PBEsol predicts that ClNSr<sub>2</sub> in No. 166 ((0001) biaxial strain, ε = -1%) has an elastic strain energy of 1.730 meV per atom and a mean in-plane normal stress in the tension-positive convention of -1.182 GPa.

r²SCAN+D3(BJ)-ATM gives Hf<sub>2</sub>O<sub>8</sub>SiSn in No. 119 ((100) biaxial strain, ε = +1.5%) an elastic strain energy of 6.014 meV per atom and a mean in-plane normal stress in the tension-positive convention of 5.246 GPa.

GFN1-xTB (tight binding) predicts that MoRu<sub>9</sub> in No. 187 ((0001) biaxial strain, ε = -1.5%) has an elastic strain energy of 9.046 meV per atom and a mean in-plane normal stress in the tension-positive convention of -7.146 GPa.

PET-OMat-S (machine-learned potential) predicts that AsFeNa in No. 129 (+1% uniaxial strain parallel to [001]) has an elastic strain energy of 0.172 meV per atom and a σ (uniaxial, tension positive) of 0.303 GPa.

PET-OMAD-S (machine-learned potential) predicts that ordered Sn<sub>0.25</sub>Si<sub>0.75</sub> in No. 156 (uniaxial ε_[11-20] = +1.6%, ε<sub>⊥</sub> = 0) has an elastic strain energy of 2.106 meV per atom and a σ (uniaxial, tension positive) of 1.817 GPa.

MACE-MPA-0 (machine-learned potential) gives CuAu-ordered GaAs<sub>0.5</sub>Sb<sub>0.5</sub> (+3% uniaxial strain parallel to [001]) an elastic strain energy of 3.611 meV per atom and a σ (uniaxial, tension positive) of 1.480 GPa.

PET-OMAD-S+D3(BJ) (machine-learned potential) gives AlGaN<sub>4</sub>Sc<sub>2</sub> in No. 156 (under biaxial strain of -3% in the (0001) plane, other dimensions fixed) an elastic strain energy of 28.44 meV per atom and a mean in-plane normal stress in the tension-positive convention of -13.20 GPa.

r²SCAN predicts that Cl<sub>2</sub>CsI in No. 166 (shear strain of +4.5% between the [0001] and [1-100] directions) has an elastic strain energy of 1.458 meV per atom and a τ<sub>shear</sub> of 0.286 GPa.

PET-OMat-S (machine-learned potential) gives Ga<sub>3</sub>In<sub>3</sub>O<sub>12</sub>W in No. 146 ((0001) biaxial strain, ε = -1%) an elastic strain energy of 1.120 meV per atom and a mean in-plane normal stress in the tension-positive convention of -1.549 GPa.

PET-OMat-S (machine-learned potential) gives Hf<sub>2</sub>N<sub>7</sub>Zr<sub>5</sub> in No. 12 ((010) biaxial strain, ε = -2.4%) an elastic strain energy of 20.44 meV per atom and a mean in-plane normal stress in the tension-positive convention of -11.85 GPa.

PBEsol gives GaInO<sub>3</sub> in No. 148 (-0.5% uniaxial strain parallel to [1-100]) an elastic strain energy of 0.211 meV per atom and a σ (uniaxial, tension positive) of -1.052 GPa.

PBEsol predicts that Y3Sc2In3N8 in Cm (+2% biaxial strain in the (010) plane) has an elastic strain energy of 11.43 meV per atom and a mean in-plane normal stress in the tension-positive convention of 7.110 GPa.

MACE-MPA-0 (machine-learned potential) predicts that CdPbSSe in No. 160 (-1% uniaxial strain parallel to [0001]) has an elastic strain energy of 0.403 meV per atom and a σ (uniaxial, tension positive) of -0.510 GPa.

PET-OMat-S (machine-learned potential) predicts that BiTe<sub>4</sub>V in No. 10 ((001) biaxial strain, ε = -1.2%) (remark: doubtful: it relaxed to a cell whose proportions differ from the given one's by over 8%) has an elastic strain energy of 1.217 meV per atom and a mean in-plane normal stress in the tension-positive convention of -0.518 GPa.

PET-OMAD-S (machine-learned potential) predicts that AgAuIn<sub>2</sub>Pd<sub>2</sub> in No. 156 ((11-20) biaxial strain, ε = +0.8%) has an elastic strain energy of 1.194 meV per atom and a mean in-plane normal stress in the tension-positive convention of 1.371 GPa.

PBE predicts that O<sub>5</sub>Sc<sub>2</sub>Zn<sub>2</sub> in No. 194 (under biaxial strain of -2.25% in the (11-20) plane, other dimensions fixed) (remark: doubtful) has an elastic strain energy of 13.61 meV per atom.